DFT results

Crystal  System  Functional  Remark  Result
Σ3 (112)[11̄0] STGB in bcc W  0 K tensile test along the boundary normal without Poisson contraction, 20-site bicrystal, smallest width 2.7 Å, boundary separation 13 Å, cutoff energy 450 eV, strain referenced to the pristine bicrystal length, tensile positive  r2SCAN  -  tensile stress at 0% strain 0.2 GPa; tensile stress at 3% strain 13.7 GPa; tensile stress at 6% strain 24.2 GPa; tensile stress at 9% strain 32.4 GPa; tensile stress at 12% strain 37.9 GPa; tensile stress at 15% strain 42.3 GPa
Zr substituting for Ni at the Σ5 (210)[001] symmetric tilt grain boundary in CsCl-type NiAl  one Zr per 0.37 nm² of grain boundary, 0 K tensile test along the boundary normal without Poisson contraction, 88-site bicrystal, smallest width 5.7 Å, boundary separation 14 Å, strain referenced to the pristine bicrystal length, tensile positive  RPBE  not fully relaxed; a rearranged structure's, as it has already given way in part  tensile stress at 21% strain 7.4 GPa
Mn replacing Cu at the Σ5 [001](310) symmetrical tilt boundary of fcc Cu  one Mn per 0.20 nm² of grain boundary, 0 K tensile test along the boundary normal without Poisson contraction, 40-site bicrystal, smallest width 3.6 Å, boundary separation 12 Å, strain referenced to the pristine bicrystal length, tensile positive  PBEsol  not fully relaxed  tensile stress at 21% strain 14.0 GPa
ideal IrAl crystal with the CsCl structure  smallest cell, too small to slip, elongated along the normal to (112) at 0 K without lateral cell relaxation or shear, tensile stress counted positive  RPBE  -  tensile stress at 18% strain 28.0 GPa; tensile stress at 21% strain 29.0 GPa; tensile stress at 24% strain 29.5 GPa; tensile stress at 27% strain 29.6 GPa; tensile stress at 28.5% strain 29.7 GPa; tensile stress at 29.25% strain 29.7 GPa